Calculated properties

NiPtMn2 (space group I4/mmm) by DFT-PBEsol (remark: not the ground state; doubtful: it includes the strain energy of another functional's geometry) -> mixing enthalpy with respect to P4/mmm NiMn and P4/mmm PtMn 10.27 meV per atom